Calculated properties

At the DFT-PBEsol level, MgBeGeSiAs4 [I-4] shows a calculated smallest direct gap of 1.136 eV.
Experiment gives unstrained CdSe (hexagonal, P63mc) a band gap of 1.74 eV. According to DD-RSH-CAM, CdSe [R3m] (on the lattice of CdS) has a calculated smallest direct gap of 2.267 eV.
At the DFT-r2SCAN level, Ga2AlAsS3 [Cm] shows a calculated smallest direct gap of 1.353 eV.
At the DFT-PBEsol level, KLiCdO2 [P3m1] shows a calculated smallest direct gap of 1.238 eV.
At the GW (G₀W₀@HSE06) level, Cs2KZrOH5 [I4mm] shows a calculated smallest direct gap of 5.382 eV.
At the evGW0@PBEsol level, NaGaGeO4 [I-4] shows a calculated smallest direct gap of 6.428 eV.
According to DFT (LDA), Sc3In3Al2N8 [P2/m] (-2% uniaxial strain along [010]) has a calculated smallest direct gap of 2.159 eV.
According to rSCAN, CsNaTeBr4Cl2 [C2] has a calculated smallest direct gap of 3.078 eV.
At the DFT (LDA) level, Hf2S3Se [P-3m1] shows a calculated smallest direct gap of 0.756 eV.
At the MVS level, K2LuGaO4 [P2/m] shows a calculated smallest direct gap of 3.479 eV.
According to DD-r2SCANH, Lu2YAlO6 [R-3] has a calculated smallest direct gap of 6.647 eV.
At the DFT-HSE06 level, NaCuCdS2 [P3m1] shows a calculated smallest direct gap of 1.235 eV.
At the DFT-HSE06 level, MgIn2GeN4 [I-42m] shows a calculated smallest direct gap of 1.949 eV.
According to B1WC, Ca2MgPAs [Cmc21] has a calculated smallest direct gap of 2.368 eV.
At the DFT-HSE06 level, CdZn3Se3Te [Cm] (-3% uniaxial strain along [001]) shows a calculated smallest direct gap of 1.401 eV, an energy relative to the unstrained cell of 4.361 meV/atom and a uniaxial stress, positive in tension of -1.764 GPa.
According to r2SCANh, MgHfO3 [R3c] has a calculated smallest direct gap of 6.795 eV.
At the r2SCAN+rVV10 level, Nb2FePtSn2 [I-42d] (+1.5% biaxial strain in the (100) plane) shows a calculated smallest direct gap of 0.850 eV.
At the HSE06+D3(BJ) level, Al2AsPSe8 [C2] shows a calculated smallest direct gap of 1.818 eV and a hole mass (harmonic mean over directions) of 0.628 m_e.
According to DFT-HSE06, RbC2O2 [C2/m] has a calculated smallest direct gap of 4.337 eV.
According to HSE06+D3(BJ), InSiTe2S [C2] (at 0.5 GPa) has a calculated smallest direct gap of 1.490 eV.
At the DFT-PBEsol level, NaCuC2 [P4/mmm] (-0.5% uniaxial strain along [100]) shows a calculated smallest direct gap of 0.902 eV.
At the DFT (LDA) level, niningerite (MgS) shows a calculated smallest direct gap of 3.839 eV.
At the DFT-r2SCAN level, Sn2SSeTe2 [C2] shows a calculated smallest direct gap of 0.884 eV.
At the rVV10 level, Cu2SbNS8 [C2] shows a calculated smallest direct gap of 0.699 eV.